Computed values

[r2SCAN] Cd4KRbCs2Sb2As2 (space group P1): E_mix (ref. CsRbCd2SbAs and CsKCd2SbAs, both P1) = -0.494 meV/atom